Calculations on the reaction Al-N + H2 → Al-H + H-N of one molecule with one Al-N bond in amorphous Al3O3N (at one 1.93 Å bond picked for a low product, with the attacked Al bonded to 2 O and 2 N, and the leaving N to 4 Al at angles of 100°, 107° and 107° to the bond) with r²SCAN on r²SCAN+rVV10 geometries (remark: barely checked against measurements; a learned potential made the glass; other bonds change too; probably about 0.2 eV too low, to judge by coupled cluster on molecules; the search is unsure in glasses with a metal) yield a TS energy (relative to the isolated molecule and bare glass) of 2.51 eV and an activation barrier ΔE‡ referenced to the molecule's most stable precursor state at the bond of 1.10 eV.

With DFT (LDA), we obtain for PtSSe over HfS2 (S, Pt and Se planes from the bottom up) under AbC AbC-to-AbC BcA sliding (site letters run upward, cations lowercase and anions uppercase, layers constrained to equal in-plane lattice constants) (remark: not checked against measurements) a peak interlayer shear stress out of AbC AbC stacking of 863 MPa.

With TASK, we obtain for Ga_Hf near the a-HfO2/a-InGaZnO4 interface (a-HfO2 side, 1.7 Å from interface 2, site with 6 O nearest neighbors) (remark: one site in one model; shallow levels aren't counted) an equilibrium charge state for E_F = E_VBM of a-InGaZnO4 of 1 e and a q at E_F = E_CBM of amorphous InGaZnO4 of -1 e.

With G0W0@ωB97X-D3(BJ)//ωB97X-D3(BJ), we obtain for gaseous Hf(OEt)2 (name: diethoxohafnium) (remark: not checked against measurements) an E_B of occupied level 7 (numbered from the HOMO, degenerate levels grouped) of 14.5 eV, an E_B of occupied level 8 (numbered from the HOMO, degenerate levels grouped) of 14.7 eV, an E_B of occupied level 9 (numbered from the HOMO, degenerate levels grouped) of 15.5 eV, an E_B of occupied level 10 (numbered from the HOMO, degenerate levels grouped) of 16.2 eV, an E_B of occupied level 11 (numbered from the HOMO, degenerate levels grouped) of 16.3 eV and an E_B of occupied level 12 (numbered from the HOMO, degenerate levels grouped) of 20.3 eV.

With DFT (r2SCAN), we obtain for an O atom (bonded to 1 Si at 1.68 Å and 2 Hf at 2.06 to 2.17 Å; bonded to the added Si; 3.9 Å into the monoclinic HfO2(010) from the electrode's outer plane) at Si on Hf's site (3.2 Å into the monoclinic HfO2(010) from the electrode's outer plane) in a stack of m-HfO2(010) between Pt(111) electrodes (remark: one small model of the interface; atoms move off their sites) a ground-state Bader charge of O of -1.49 e and a number of electrons gained by the core-ionized atom in bands within ~1 eV of E_F of 0.00.

Calculations on the aqueous oxidation of the Si-Si bond of Si(OH)F-Si on an edge of a ten-atom cage cut from silicon and capped with H, as on a (100) face (a cluster model of silicon) by peracetic acid with HF (3 further explicit waters, etchant at 1 mol/L, its parts already together, multistep oxidation) with r²SCAN-D4/SMD//B3LYP-D4 (remark: this method missed its lab check) yield a G(reactant complex) − G(separated reactants) at 25 °C of 15.2 kJ/mol, a relative Gibbs energy of intermediate 1 (adduct, 25 °C, separated reactants = 0) of 33.3 kJ/mol, a Gibbs free energy change from the separated reactants to the second intermediate, an adduct, at 25 °C of 32.4 kJ/mol, a Gibbs energy of the third transition state relative to the separated reactants (Si-O forms, Si-Si breaks, O-O breaks and 4 H transfers, 25 °C) of 24.5 kJ/mol and a ΔG_PC relative to isolated reactants (T = 25 °C) of -503.3 kJ/mol.

Calculations on the etch step (*O)SiF3 + HCl(g) → *OH + SiClF3(g) (HCl breaking the last Si-O back bond; once the site has reacted with 2 HF) on α-SiO2 (quartz) (10-10) with 7.6 vicinal Si–OH per nm² (A_cell = 1.31 nm²) with transition-state theory on RPBE//r²SCAN+rVV10 (remark: r2SCAN+rVV10 missed its lab check on barriers; a higher saddle may lie on the way) yield a log10 reaction rate (s⁻¹ per free site, from gas, 1 Torr, 25 °C) of -25.8, a log10 reaction rate (s⁻¹ per free site, from gas, 1 Torr, 250 °C) of -14.0 and a log10 reaction rate (s⁻¹ per free site, from gas, 1 Torr, 600 °C) of -7.6.

Calculations on the S_C–B_Si complex in 4H-SiC (4H polytype, charge 0, C3v symmetry, atom: the defect's B, with 3 C and 1 S as neighbours) with DFT (r2SCAN) yield an ω_E (stiffest axis, all other atoms clamped) of 682 1/cm, an Einstein wavenumber along the intermediate principal axis (all other atoms fixed) of 676 1/cm and an Einstein-oscillator wavenumber ν̃_E for one atom vibrating along its axis of smallest force constant in an otherwise rigid lattice of 551 1/cm.